DFT results

dicalcium nitride (P-3m1); PBEsol; net magnetization: 0.00 Bohr magnetons per atom
PdAu2O4 (Cmmm); PBEsol; net magnetization: 0.00 Bohr magnetons per atom